r²SCAN+rVV10 run on hydroxylated β-Ga2O3(010) surface (5.8 terminal OH nm⁻², 5.8 bridging OH nm⁻²), reaction O-H* + SnMe(NMe2)3 → O-SnMe(NMe2)2* + HNMe2 (first ligand exchange), 1.37 nm² slab cell (remark: this method missed its lab check on barriers; a barrierless path may exist; the path ends above the lowest product, and the step's own rise may be far lower) finished: overall energy barrier including desorption (largest rise from any state to a later one) = 1.12 eV
DFT (PBEsol) run on single adsorbed manganese atom on (111)-oriented rhodium strained 1.5% in biaxial tension finished: adatom–Rh bond length (shortest) at the most stable site = 2.44 Å, z_ad − z_top(clean) at the lowest-energy site = 1.83 Å, net Bader charge at the lowest-energy adsorption site = 0.62 e, Hirshfeld spin moment (absolute value) of the adsorbed atom at its global-minimum adsorption site = 4.14 μB, energy cost of moving from the fcc to the hcp hollow = -0.074 eV
CCSD(T)//ωB97X-D3(BJ) run on gas-phase dissociative electron attachment e⁻ + In(SiMe3)Cl2 → In(SiMe3)Cl⁻ + Cl (remark: not checked against measurements) finished: thermodynamic energy threshold E_thr at 0 K = 1.95 eV
PBEsol ΔSCF on r²SCAN+rVV10 geometries run on clean (001) face of TiSi2 in the C54 structure, N atom (bonded to 2 Si and 2 Ti of the surface) of reacted Co(CO)3(NO) (split into C3CoO3 (on Si and Ti), N (on Si and Ti) and O (on Si and Ti)), 0.64 nm⁻² coverage (remark: not checked against measurements; the thin slab distorts; the surface is metastable, as it has a lower form; other products may be lower) finished: N 1s CLS with the bare substrate's work function added, vs. gaseous Co(CO)3(NO) (N site bonded to O and Co) = -7.68 eV
DFT (PBEsol) run on one adsorbed Cr atom on an Cu(100) substrate (remark: the same calculation in r2SCAN+rVV10 missed its lab check on barriers) finished: surface migration energy by the hopping mechanism, easiest direction = 0.441 eV
HSE06 hybrid DFT run on fully strained Si0.5Ge0.5 epilayer on (001)-oriented silicon, Si atom (bonded to 2 Si at 2.35 to 2.61 Å and 2 Ge at 2.40 to 2.48 Å; 2.0 Å from the defect's centre; 4.6 Å into the Si0.5Ge0.5 from the interface) at a Si vacancy (charge -2; 3.5 Å into the Si0.5Ge0.5 from the interface) in a stack (remark: one small model of the interface) finished: IAO partial charge on Si in the ground state = -0.01 e
r²SCAN on r²SCAN+rVV10 geometries run on bare Ir(111), Si atom (in a molecule with no bond to the surface; bonded to 3 Cl and Si; one of 2 alike) of intact adsorbed Si2Cl6, coverage 0.98 per nm² (remark: at best metastable, as a reacted form is lower; a charge-transfer final state, so the main line may lie higher) finished: Bader charge on core-ionised Si, counting the hole's positive charge = 1.26 e, number of electrons gained by the adsorbate on core-hole formation from Bader analysis, which overestimates the charge transfer = 0.54
r2SCAN meta-GGA run on single interstitial Ni atom in a-MgSiO3, defect charge +1, ensemble average over cells (remark: a learned potential made the glass) finished: Bader charge of Ni at the start of migration = 0.69 e, initial-state total magnetic moment for migration = 1 μB, nearest-neighbour distance of Ni in the initial state of migration = 1.95 Å, strain energy of the glass in the initial state of migration = 0.82 eV
LC-ωPBE-D3(BJ)/SMD//B3LYP-D4 run on aqueous cleavage of the Si-Si bond of SiF3-SiH2PH2 (a cluster model of phosphorus-doped silicon) by F⁻, associative attack at 1 molar etchant, with 3 more water molecules included explicitly (remark: this method missed its lab check) finished: overall free-energy barrier ΔG‡ (25 °C, largest climb from the reactants or any earlier minimum) = 84.9 kJ/mol, log10(k_Eyring/s⁻¹) per bond at 25 °C with 1 mol/L etchant = -2.1
transition-state theory on r²SCAN+rVV10 run on Ag_1 on clean MgO(100) (remark: this method missed its lab check on barriers; only a scale, as the barrier is under 3 kT) finished: hop frequency per pathway in the easiest direction at 400 °C = 4.1e+10 s⁻¹
HSE06 hybrid DFT run on ferroelectric orthorhombic hafnium dioxide, N_O-H_i, charge +1, spin 1/2, on the O site with 3 Hf at a mean 2.10 Å, about C1 symmetry, nucleus: Hf with 6 O at 2.05 to 2.20 Å, 1 N at 2.13 Å and 1 H at 2.56 Å, 2.13 Å from the atom with the most spin (remark: this charge is never the stable one; the electron may be partly the host's own; the isotropic part lacks core polarization) finished: ¹⁷⁷Hf isotropic hyperfine parameter a_iso = -17.5 MHz, ¹⁷⁷Hf anisotropic hyperfine parameter b (A∥ = a + 2b) = 1.52 MHz
r2SCAN meta-GGA run on amorphous In-Zn oxide (In:Zn = 1:3), 13 O atoms (those within 4 Å of the defect) at an O vacancy holding one H (charge -1; as H on metal; the missing O was bonded to 2 In and 1 Zn; nearest metals Zn at 1.9 Å, In at 2.1 Å, In at 2.2 Å, Zn at 2.6 Å and Zn at 2.9 Å) (remark: not checked against measurements; a learned potential made the glass; it may ionize in a larger cell; metals trap two of the electrons, and in HSE06 such forms are almost never as stable as charge +1; without the cell's charged background, about 0.2 eV higher per unit of positive charge) finished: mean initial-state chemical shift in O 1s binding energy with respect to the same sites in the defect-free host = -0.01 eV
rev-vdW-DF2 run on Hf(N(CH3)2)2CpN adsorbed on Hf/N-terminated HfN(100) (remark: this method missed its lab check) finished: formation energy relative to Hf(s), CH4(g), NH3(g) and H2(g) = 4.39 eV
B3LYP-D4/C-PCM run on intermediate in the aqueous oxidation of the Si-Si bond of Si(OH)F-Si on an edge of a ten-atom cage cut from silicon and capped with H, as on a (100) face (a cluster model of silicon) by H2O2 with HF, 3 further explicit waters, etchant at 1 mol/L, its parts already together, multistep oxidation; at this point: adduct finished: interatomic distance r(Si-Si) for the bond to the departing group = 2.352 Å
ωB97X-D3(BJ) run on intermediate in the gas-phase exchange of ligands between In(C2H5)2F and Zn(C2H5)2 to give In(C2H5)3 and Zn(C2H5)F, singlet, with both the reactant and the product bonds finished: S_rel (298 K, 1 bar, separated reactants as zero) = -199.0 J/(mol K), net Hirshfeld charge on the first reactant moiety = -0.06 e
r2SCAN meta-GGA run on amorphous GaZnO_x (Ga/Zn = 1/1), Ga atom (bonded to 5 O; 3.01 Å from the defect) at interstitial H (charge -1; as a hydroxyl; nearest metals Zn at 2.5 Å, Ga at 2.6 Å, Ga at 2.6 Å, Zn at 2.7 Å and Zn at 2.9 Å) (remark: not checked against measurements; a learned potential made the glass; metals trap two of the electrons; without the cell's charged background, about 0.2 eV higher per unit of positive charge; with the core hole its sign may differ) finished: Ga 1s XPS binding energy shift (initial-state approximation) referenced to the mean of all Ga sites in the defect-free film = 0.09 eV, ΔE_B(Ga 1s, initial state) with respect to the same site in the defect-free cell = 0.04 eV